compound  case  theory  remark  adsorption energy (negative if bound) [eV]
NMe3 adsorbed on dried amorphous SiO2, with strained, exposed Si and 1.4 free OH per nm²  0.69 intact molecules per nm²  r2SCAN+rVV10  this method missed its lab check; one small patch, and a learned potential made the glass; the surface is metastable, as it has a lower form  -1.83
SiH(NMe2)3 adsorbed on bare Si(100), with buckled dimers (p(2×2))  coverage 0.85 per nm², intact  rev-vdW-DF2//r2SCAN+rVV10  the same calculation in r2SCAN+rVV10 missed its lab check; at best metastable, as a reacted form is lower in r2SCAN+rVV10  -1.93
Zr(NMe2)4 adsorbed on amorphous Al2O3 with 7.2 OH per nm²  0.45 intact molecules per nm²  rev-vdW-DF2//r2SCAN+rVV10  not checked against measurements; one small patch, and a learned potential made the glass; the surface is metastable, as it has a lower form; at best metastable, as a reacted form is lower in r2SCAN+rVV10  -1.79
HF/aminated m-HfO2(001) (3.8 μ-NH2 and 3.8 μ-OH per nm²)  0.95 intact molecules per nm²  RPBE-D3//r2SCAN+rVV10  not checked against measurements; the surface is metastable, as it has a lower form; at best metastable, as a reacted form is lower in r2SCAN+rVV10  -0.39